DFT results

Formula  Space group  Case  Functional  Result
CoNiInSb  Pmn21  -  rMGGAC  density of electronic states g(E) within roughly 0.4 eV on either side of the Fermi level 0.617 states/eV per atom
ZrMnGeC  P-6m2  -  PET-OMat-S (machine-learned potential)  C44 100.6 GPa; highest zone-center phonon frequency of the computed cell 585.3 cm⁻¹; νH 0.270; polycrystalline longitudinal elastic wave velocity vl 5.981 km/s; transverse acoustic velocity vT in polycrystalline form 3.356 km/s; elastic-constant Debye temperature TD 464.1 K
TlAgSe  P4/nmm  -  WC  strong-absorption edge at α = 10 × 10⁴ cm⁻¹ 0.903 eV; reflectance at 589 nm 42.20 %; index of refraction n for 589 nm light 3.922; extinction coefficient κ (λ = 589 nm) 1.708; index of refraction n for 193 nm light 1.181; extinction coefficient κ (λ = 193 nm) 2.021
Li2Au2Ni  Pmmn  2/2 SL  PBEsol  mean Li–neighbor distance (12 nearest neighbors) 2.734 Å
Nb6AlSb  F4132  2/2 SL  OFR2  density of electronic states g(E) within roughly 0.4 eV on either side of the Fermi level 1.147 states/eV per atom
Pb2Sb2O4ICl  Amm2  -  HSE06  cell volume per atom 21 Å3/atom
Y5P  R-3m  -  r2SCAN-L  theoretical bandgap 0.0 eV
ZnSnSb2  I-42d  -  HSE06  cell volume per atom 32 Å3/atom